According to r2SCAN+U, a random solid solution of Sr$_2$V$_{0.375}$Ti$_{0.625}$O$_4$ (space group I4/mmm) has an energy of mixing of -2.0 meV per atom, a ΔH$_{mix}$/[x(1 − x)] of -0.059 eV per shared site, a net magnetic spin moment μ$_{spin}$ of 0.00 Bohr magnetons per atom, a volumetric mass density of 5.06 g/cm^3 and a deviation from Vegard's law, (V − V$_{Vegard}$)/V$_{Vegard}$ of 0.0 %.
At the r2SCAN+U level, a random solid solution of Y$_{0.125}$Ca$_{0.875}$TiO$_3$ (space group Pnma) shows an energy of mixing of -3.7 meV per atom, a ΔH$_{mix}$/[x(1 − x)] of -0.171 eV per shared site, a net magnetic spin moment μ$_{spin}$ of 0.02 Bohr magnetons per atom, a volumetric mass density of 4.21 g/cm^3 and a deviation from Vegard's law, (V − V$_{Vegard}$)/V$_{Vegard}$ of -0.2 %.
At the r2SCAN level, a random solid solution of V$_{0.75}$Sc$_{0.25}$B$_2$ (space group P6/mmm) shows an energy of mixing of 2.6 meV per atom, a ΔH$_{mix}$/[x(1 − x)] of 0.042 eV per shared site, a volumetric mass density of 4.78 g/cm^3 and a deviation from Vegard's law, (V − V$_{Vegard}$)/V$_{Vegard}$ of -0.7 %.
At the r2SCAN+rVV10 level, a random alloy of GeTe0.933Se0.067 (space group R3m) shows an energy of mixing of 2.7 meV per atom, a ΔH$_{mix}$/[x(1 − x)] of 0.087 eV per shared site, a volumetric mass density of 6.07 g/cm^3 and a deviation from Vegard's law, (V − V$_{Vegard}$)/V$_{Vegard}$ of 0.2 %.
At the r2SCAN level, a random solid solution of Cu$_{0.375}$Ag$_{0.625}$GaSe$_2$ (space group I$\bar{4}$2d) shows an energy of mixing of 8.7 meV per atom, a ΔH$_{mix}$/[x(1 − x)] of 0.148 eV per shared site, a volumetric mass density of 5.59 g/cm^3 and a deviation from Vegard's law, (V − V$_{Vegard}$)/V$_{Vegard}$ of -0.1 %.
At the r2SCAN level, a random solid solution of Y$_{0.125}$Bi$_{0.875}$VO$_4$ (space group I4$_1$/amd) shows an energy of mixing of 1.2 meV per atom, a ΔH$_{mix}$/[x(1 − x)] of 0.067 eV per shared site, a volumetric mass density of 6.03 g/cm^3 and a deviation from Vegard's law, (V − V$_{Vegard}$)/V$_{Vegard}$ of 0.0 %.
According to r2SCAN, a random solid solution of (Co$_{0.75}$Fe$_{0.25}$)$_2$B (space group I4/mcm) has an energy of mixing of -6.7 meV per atom, a ΔH$_{mix}$/[x(1 − x)] of -0.054 eV per shared site, a net magnetic spin moment μ$_{spin}$ of 1.08 Bohr magnetons per atom, a volumetric mass density of 8.05 g/cm^3 and a deviation from Vegard's law, (V − V$_{Vegard}$)/V$_{Vegard}$ of 0.0 %.
At the r2SCAN+rVV10 level, a random alloy of Nb0.75W0.25S2 (space group R3m) (remark: The cell didn't keep the structure that is given, since the atoms of one kind of site moved 0.49 Å together, its atoms lie 0.40 Å (rms) from their sites and it was strained by 18%, so its values are those of a distorted form) shows an energy of mixing of 7.6 meV per atom, a ΔH$_{mix}$/[x(1 − x)] of 0.122 eV per shared site, a volumetric mass density of 5.18 g/cm^3 and a deviation from Vegard's law, (V − V$_{Vegard}$)/V$_{Vegard}$ of 4.1 %.